According to RPBE//r2SCAN+rVV10, GaN(10-10) passivated by one NH2 on each outermost Ga and one H on each outermost N, after replacing 4.1 NH2 per nm² by Cl (0.99 nm² cell) has a surface-modification-induced change in vacuum level relative to the electrostatic potential at the slab center of 0.75 eV.

According to LC-ωPBE-D3(BJ)/SMD//B3LYP-D4, the aqueous cleavage of the Si-N bond of Si(SiH3)3-NHSiH3 (a cluster model of silicon-rich nitride) by water (3 further explicit waters, in pure water, an alternative to the lowest path found, direct path with no adduct) (remark: this method missed its lab check; ωB97M-V's Si-N barriers are far below those from measured etch rates) has a maximum Gibbs energy rise from the reactants or any minimum to a later transition state at 25 °C of 105.0 kJ mol⁻¹.

At the rev-vdW-DF2//r2SCAN+rVV10 level, the reaction GeH4(g) → GeH3* + H* (dissociative adsorption) at two neighbouring atoms of a step's edge (bare C and bare C) on H-covered 4H-SiC(0001) with bilayer steps, apart from the reacting sites (2.62 nm² cell) (remark: not checked against measurements) shows an E_ads before reaction (negative = bound) of -0.22 eV and a reaction energy relative to the separated reactants of -3.68 eV.

According to r2SCAN+rVV10//rev-vdW-DF2, HfNBr3 on Hf/N-terminated HfN(100) (remark: the same calculation in rev-vdW-DF2 missed its lab check) has a formation energy relative to Hf(s), HBr(g), NH3(g) and H2(g) of -9.40 eV.

According to r2SCAN, a (001) slab of PdSi (palladium monosilicide) (Pnma, No. 62) (MnP-type structure, axes b < a < c, 18.4 Å slab, relaxed in the 1×1 cell, cut between atomic planes 0.89 Å apart, with Si outermost on both sides) has a WF of 4.71 eV.

At the r2SCAN+rVV10 level, a surface Ge atom (bonded to Si and 2 Ge, and to Ru of the adsorbate; 0.4 Å below the adsorbate-free surface's top heavy atom) beside intact adsorbed RuCp2 on Si0.5Ge0.5(100)-p(2×2) (clean, asymmetric-dimer model) (coverage 0.82 per nm²) (remark: one random arrangement of the alloy; partly dissociated, with a bond stretched by over 18%) shows a Ge-Si bond distance of 2.42 angstrom, a d_min(Ge–Ge) of 2.42 angstrom, a max. Ge-Ge bond distance of 2.54 angstrom and a length of the Ge-Ru bond to the adsorbed species of 2.57 angstrom.

According to rev-vdW-DF2, *AlI3 + *NiCl2 → *AlClI3 + *NiCl on Al-terminated Ni2Al3(10-11) (remark: this method puts whole depositions too far uphill; an adsorbate has partly split) has an energy change of the surface reaction, each species adsorbed on its own of 0.28 eV.

At the HSE06 on r2SCAN geometries level, InAlP2 (P-4m2) with C on 12.5% of the In sites (1.4×10²¹ cm⁻³) (ordered alloy, periodic array of neutral dopants, at the undoped r2SCAN lattice, site symmetry m, no spin-orbit coupling) (remark: not checked against measurements; another form is close in energy, and other methods may prefer it) shows a shift of the valence band maximum on doping, referenced to the host atomic cores of 0.138 eV, a Bloch character retained by the valence band edge of 63 %, a fraction of the valence band edge state on carbon of 3.9 %, an Ev(minority spin) − Ev(majority spin) of -0.030 eV, a change in CBM energy due to doping, with the host atom cores as reference of 0.126 eV and a spectral weight retained by the conduction band edge of 61 %.

At the harmonic transition-state theory on optB88-vdW//rev-vdW-DF2 level, the reaction Ru(chd)* → Ru* + chd* on Al/Ru-terminated RuAl(110) (chd: 1,3-cyclohexadiene) (remark: the same calculation in rev-vdW-DF2 missed its lab check on barriers) shows a log10(kf/s⁻¹) at 200 °C of 3.2, a log10(kf/s⁻¹) at 300 °C of 4.7, a log10(kf/s⁻¹) at 400 °C of 5.8 and a log10(k_rev/s⁻¹) at 300 °C, per site at unit coverages of 7.8.

According to r2SCAN+rVV10, the band of the C-H stretch of CH3 bonded to N (the highest in wavenumber of 3 such; 2 modes per cell) at the reacting site before the step NMe2* + H* → HNMe2 (earlier: HNMe2 dissociates at a bond to H) on Ir(111) (clean) (1.0 nm² cell) (remark: not checked against measurements) has an out-of-plane IR intensity per cell of 37 km/mol.

At the HSE06 on r2SCAN geometries level, an O atom (bonded to 2 In and 2 Zn; 3.57 Å from the defect) at an O vacancy with one H 2.4 Å away (charge -1; as H on metal; the missing O was bonded to 2 In and 2 Zn; the metals nearest to the vacant site are In at 1.8 Å, Zn at 2.2 Å, In at 2.4 Å, Zn at 2.4 Å and Zn at 3.5 Å) in amorphous ternary oxide containing indium and zinc in a mole ratio of 1 to 2 (remark: such values missed their lab check; a learned potential made the glass; it may ionize in a larger cell; metals trap two of the electrons, and in HSE06 such forms are almost never as stable as charge +1) shows a ¹⁷O quadrupole coupling constant (C_Q) of -1.35 MHz.

At the PBEsol level, CoFe (equiatomic cobalt-iron) (Pm-3m, No. 221) (in tension along [110], other stresses relaxed) shows an interatomic distance of the most elongated Co-Fe neighbor pair at 0% strain in tension of 2.426 angstrom, an interatomic distance of the most elongated Co-Fe neighbor pair at 1% strain in tension of 2.438 angstrom, an interatomic distance of the most elongated Co-Fe neighbor pair at 2.5% strain in tension of 2.455 angstrom, an interatomic distance of the most elongated Co-Fe neighbor pair at 5% strain in tension of 2.486 angstrom, an interatomic distance of the most elongated Co-Fe neighbor pair at 7.5% strain in tension of 2.520 angstrom and an interatomic distance of the most elongated Co-Fe neighbor pair at 10% strain in tension of 2.555 angstrom.

At the r2SCAN+rVV10 level, polar orthorhombic HfO2 (space group Pca2_1) with 3.12% of the cations replaced by Ca and 3.12% by W (stress-free, one quasi-random Hf30CaWO64 cell, uniform polarization reversal through the tetragonal structure) (remark: not checked against measurements; probably an upper bound) shows a transition-state energy for polarization switching, relative to the initial polar state of 68.1 meV per formula unit.

At the LAK on r2SCAN geometries level, amorphous In-Ga-Zn oxide (In:Ga:Zn = 2:3:1) (defect-free) (remark: such values missed their lab check, which had only other elements; a learned potential made the glass) shows a mean absolute ¹¹⁵In quadrupolar coupling constant C_Q averaged over 8 quenched samples of 202 MHz, a mean ¹¹⁵In NQCC magnitude (C_Q, lowest of 8 quenched configurations) of 189 MHz, a mean ¹¹⁵In NQCC magnitude (C_Q, highest of 8 quenched configurations) of 218 MHz and a sample-to-sample 1σ of the mean ¹¹⁵In quadrupolar coupling strength C_Q, 8 quenched samples of 11 MHz.

According to PBEsol on HSE06 geometries, a substitutional Ni atom (Ni_C) in C (carbon) (Fd-3m, No. 227) (charge -2, spin 1, about C3v symmetry, nucleus: C with 4 C at 1.48 to 1.56 Å, 2.51 Å from the atom with the most spin, mean of 3 alike) has an isotropic ¹³C hyperfine coupling constant of 6.17 MHz, a b(¹³C) (where A∥ = a + 2b) of 0.97 MHz and a site spin magnetisation (Voronoi-cell integration) of 0.014 electrons.

At the HSE06 level, an O–N defect pair (O_i–N_Ge) in diamond-cubic germanium (Fd-3m, No. 227) (at the measured lattice, charge 0, spin 1/2, about C1 symmetry, nucleus: Ge with 4 Ge at 2.44 to 2.45 Å, 2.45 Å from the atom with the most spin) (remark: rough, as it's sensitive to the k-mesh; the isotropic part lacks core polarization) shows a smallest-magnitude principal value of the ⁷³Ge hyperfine tensor of -0.26 MHz, an intermediate-magnitude principal value of the ⁷³Ge hyperfine tensor of -1.22 MHz and a principal ⁷³Ge HFCC of greatest magnitude of -6.98 MHz.

According to r2SCAN, N on O's site next to interstitial F in alpha-quartz SiO2 (P3221) (net spin 0 μB at charge 0 and 1 μB at charge -1) (remark: this method missed its lab check) has an ε(0/-1) − Ev of 3.45 eV and an Ec − ε(0/-1) of 3.16 eV.

According to PBEsol, the band of the antisymmetric Si-O stretch of O bonded to C and Si (mixed with the O-C stretch of CH2 bonded to C and O; skeletal bend at Si bonded to four O; one mode per cell) at the reacting site after the step O-H* + Si(OEt)4 → O-Si(OEt)3* + EtOH on a-InGaZnO4 surface at a coverage of 6.9 OH/nm² (1.2 nm² cell) (remark: one small patch, and a learned potential made the glass; the product may have lower forms) has an avg. bond length (stretching bonds) of 1.657 angstrom.

According to binary-encounter-Bethe (BEB) theory on G0W0 levels//ωB97X-D3(BJ), gaseous TeHCl (name: chlorohydridotellurium) (remark: not checked against measurements) has an electron-impact total ionization cross section (TICS) at 70 eV of 9.29 Å², an electron-impact total ionization cross section (TICS) at 100 eV of 8.56 Å², an electron-impact total ionization cross section (TICS) at 200 eV of 6.28 Å², an electron-impact total ionization cross section (TICS) at 500 eV of 3.46 Å² and an electron-impact total ionization cross section (TICS) at 1000 eV of 2.04 Å².

According to rev-vdW-DF2//r2SCAN+rVV10, HfCp(NMe2)3 adsorbed on hydroxylated monoclinic HfO2(001), with 7.6 bridging OH per nm² (coverage 0.95 per nm², reacted: HfC11H24N3 (with H from the surface, on Hf and O)) (remark: not checked against measurements; other products may be lower) has a reaction energy for chemisorption from the gas, with reaction at the surface (negative = exothermic) of -1.38 eV.

According to r2SCAN, a near-interface V_Ga for SiO2 on polar-face Al0.25Ga0.75N (1.2 Å into the Al0.25Ga0.75N from interface 2, the N face, (000-1), of Al0.25Ga0.75N against SiO2, at a site bonded to 4 N) (remark: one site in one model; shallow levels aren't counted; the defect moves or rebonds away from this site; includes a wider rearrangement of the stack) has a thermodynamically stable charge state for EF at the Al0.25Ga0.75N valence band maximum of 3 e and a stable charge state at the CBM of Al0.25Ga0.75N of -3 e.

According to HSE06, a defect pair of interstitial vanadium and a substitutional Au atom in c-elemental silicon (charge 0, spin 1, about C3v symmetry, nucleus: Si with 4 Si at 2.35 to 2.36 Å, 8.22 Å from the atom with the most spin, mean of 3 alike) has a site spin magnetisation (Voronoi-cell integration) of -0.019 electrons, a local s-channel spin population (PAW-sphere projection) of -0.002 electrons and a PAW-sphere p spin population of the atom of -0.008 electrons.

According to r2SCAN, an O atom (bonded to 2 In and 1 Zn; to 2 In and 2 Zn without the defect; 3.45 Å from the defect) at interstitial H (charge -1; as a hydroxyl; nearest metals Zn at 2.3 Å, In at 2.5 Å, In at 2.7 Å, In at 2.8 Å and In at 2.9 Å) in amorphous In-Zn oxide (In:Zn = 2:1) (remark: such values missed their lab check; a learned potential made the glass; it may ionize in a larger cell; metals trap two of the electrons, and in HSE06 such forms are almost never as stable as charge +1) has a ¹⁷O quadrupole coupling constant (C_Q) of 5.08 MHz and an asymmetry ηQ of the quadrupole coupling tensor of 0.44.

At the HSE06 level, a vacant N site near the interface of SiO2 on both polar faces of GaN (1.3 Å into the GaN from interface 1, the Ga face, (0001), of GaN against SiO2, at a site bonded to 4 Ga, Fermi level at the VBM of GaN, against N2 molecules) (remark: one site in one model; the defect moves or rebonds away from this site; includes a wider rearrangement of the stack; a lower state of another sort isn't counted; not converged with the cell's size; not checked against measurements) shows a formation energy of the +3 charge state of -3.39 eV.

At the HSE06 ΔSCF on r2SCAN+rVV10 geometries level, a C atom (in C8H21N2Si; bonded to 2 H, C and N; one of 4 alike) of reacted SiH2(NEt2)2 (split into C8H21N2Si (on N and Si) and H (on Si)) on clean β-Si3N4(0001) surface (coverage 0.67 per nm²) (remark: not checked against measurements; the surface is metastable, as it has a lower form; other products may be lower) shows a C 1s CLS relative to the free SiH2(NEt2)2 molecule, C bound to 2 H, N and C of 0.63 eV.

According to HISS, Ru on Ti's site in rutile TiO2 (P42/mnm) (net spin 2 μB at charge 0 and 1 μB at charge -1) (remark: depends on the cell's size; this method missed its lab check) has an ε(0/-1) − Ev of 2.57 eV and an Ec − ε(0/-1) of 1.59 eV.

At the PBEsol level, an α-In2Se3-type monolayer of AlGaSe3 (Se-Al-Se-Ga-Se from the bottom) (the polar form is the one with its fourfold metal below, uniform polarization reversal at fixed lattice) (remark: not checked against measurements) shows an energy barrier to reverse the polar form of 7.28 meV per 5-atom cell and a back-switching barrier from the reversed form of 397.27 meV per 5-atom cell.

According to optB86b-vdW on r2SCAN geometries, Nb on the Hf site (Nb_Hf) in HfC (hafnium monocarbide) (Fm-3m, No. 225) (rich limits set by the pure elements or spontaneous vacancies, ignoring other compounds) (remark: not checked against measurements) has a dissolution energy of Nb from bulk Nb (Hf-rich) of -0.09 eV and a dissolution energy of Nb from bulk Nb (C-rich) of -1.51 eV.

At the HSE06 level, N_O in amorphous Ga-Zn oxide (Ga:Zn = 5:1) (at an O site originally bonded to Ga at 1.84 Å, Ga at 1.88 Å, Ga at 1.90 Å, Fermi level at the conduction band minimum, against ½N2 and ½O2) (remark: a learned potential made the glass; not checked against measurements, and a related check on crystals missed; one site in one model) shows an energy required to form the defect in charge state +1 of 6.45 eV and an energy required to form the defect in charge state -1 of 3.06 eV.

According to r2SCAN+rVV10, polar Pca2₁ Hf0.5Zr0.5O2 containing Li on 6.25% of cation sites together with compensating O-site vacancies on 4.69% of O sites (stress-free, one quasi-random Hf15Zr15Li2O61 cell, single domain, axis 1 the long one and 3 along the polarization as counted from fluorite) (remark: the polar phase is strongly distorted) has a C33 at fixed internal atomic coordinates of 441 GPa.

At the B3LYP-D4/C-PCM level, the fifth transition state in the aqueous cleavage of the Si-N bond of Si(NH2)2(OH)-NHSiH3 (a cluster model of silicon nitride) by acid hydrolysis with H3O⁺ (2 further explicit waters, etchant at 1 mol/L, associative path; at this point: Si-N breaks) shows a Si–N distance to the leaving group of 2.562 angstrom and a magnitude of the imaginary vibrational frequency of 113 cm^-1.

According to LAK on r2SCAN geometries, InAlP2:Si (space group P-4m2) with Si substituting 1.56% of P, [Si_P] = 3.4×10²⁰ cm⁻³ (ordered alloy, periodic array of neutral dopants, at the undoped r2SCAN lattice, no spin-orbit coupling) (remark: not checked against measurements) has a shift of the lowest minority-spin VBM-derived level upon doping of -0.072 eV, a VBM spectral weight in the lowest of its split levels (minority spin) of 39 %, a doping-induced energy shift of the second-lowest VBM sublevel, minority spin of 0.074 eV, a minority-spin spectral weight of the second-lowest VBM sublevel of 43 %, a doping shift of the third-lowest component of the split valence band edge, minority spin of 0.631 eV and a spectral weight of the third-lowest split valence-band-edge level in the minority-spin channel of 10 %.